DFT results

raspite-type PbWO4, at 600 K; DFT (r2SCAN); heat-carrier mean free path (median) 3.2 nm; median group speed of heat-conducting phonon modes 1.6 km s⁻¹; κ-weighted median phonon relaxation time 2.6 ps
Ba2RhTaO6 (P63/mmc, no. 194), at 300 K; DFT (r2SCAN); heat-carrier mean free path (median) 37 nm; median group speed of heat-conducting phonon modes 2.8 km s⁻¹; κ-weighted median phonon relaxation time 12 ps
K2Sn2Se5 (C2/c, no. 15), at 300 K; r2SCAN+rVV10; heat-carrier mean free path (median) 17 nm; median group speed of heat-conducting phonon modes 1.6 km s⁻¹; κ-weighted median phonon relaxation time 9.2 ps
CsCrCl3 (C2/c, no. 15), at 300 K; r2SCAN+U+rVV10; heat-carrier mean free path (median) 6.7 nm; median group speed of heat-conducting phonon modes 1.8 km s⁻¹; κ-weighted median phonon relaxation time 3.5 ps
La2InSbO7 (Imma, no. 74), at 300 K; DFT (r2SCAN); heat-carrier mean free path (median) 43 nm; median group speed of heat-conducting phonon modes 3.1 km s⁻¹; κ-weighted median phonon relaxation time 11 ps
BaCu(PO4)F (P212121, no. 19), at 600 K; DFT (r2SCAN); heat-carrier mean free path (median) 10 nm; median group speed of heat-conducting phonon modes 2.5 km s⁻¹; κ-weighted median phonon relaxation time 3.8 ps
CsAuS (Cmcm, no. 63), at 300 K; r2SCAN+rVV10; heat-carrier mean free path (median) 8.5 nm; median group speed of heat-conducting phonon modes 1.4 km s⁻¹; κ-weighted median phonon relaxation time 5.9 ps
Sm2(CN2)3 (C2/m, no. 12), at 300 K; DFT (r2SCAN); heat-carrier mean free path (median) 39 nm; median group speed of heat-conducting phonon modes 2.8 km s⁻¹; κ-weighted median phonon relaxation time 12 ps
CeCrS3 (Pnma, no. 62), at 300 K; DFT (r2SCAN); heat-carrier mean free path (median) 28 nm; median group speed of heat-conducting phonon modes 2.6 km s⁻¹; κ-weighted median phonon relaxation time 10 ps
Ba2Bi2S5 (C2/m, no. 12), at 300 K; r2SCAN+rVV10; heat-carrier mean free path (median) 11 nm; median group speed of heat-conducting phonon modes 1.8 km s⁻¹; κ-weighted median phonon relaxation time 5.9 ps
BaZnO2 (P3121, no. 152), at 300 K; DFT (r2SCAN); heat-carrier mean free path (median) 42 nm; median group speed of heat-conducting phonon modes 2.3 km s⁻¹; κ-weighted median phonon relaxation time 17 ps
B3 MgSe, at 300 K; r2SCAN+rVV10; heat-carrier mean free path (median) 84 nm; median group speed of heat-conducting phonon modes 2.6 km s⁻¹; κ-weighted median phonon relaxation time 30 ps
Ba3ZnTa2O9 (P-3m1), at 600 K; DFT (r2SCAN); heat-carrier mean free path (median) 4.1 nm; median group speed of heat-conducting phonon modes 2.5 km s⁻¹; κ-weighted median phonon relaxation time 2.3 ps
Ba3CrNb2O9 (P-3m1, no. 164), at 600 K; r2SCAN+U; heat-carrier mean free path (median) 30 nm; median group speed of heat-conducting phonon modes 3.2 km s⁻¹; κ-weighted median phonon relaxation time 8.3 ps
AgCuIn2S4 (I-42m, no. 121), at 300 K; DFT (r2SCAN); heat-carrier mean free path (median) 51 nm; median group speed of heat-conducting phonon modes 1.9 km s⁻¹; κ-weighted median phonon relaxation time 27 ps
Ga4BiAs3 (Amm2, no. 38), at 300 K; r2SCAN+rVV10; heat-carrier mean free path (median) 70 nm; median group speed of heat-conducting phonon modes 2.0 km s⁻¹; κ-weighted median phonon relaxation time 43 ps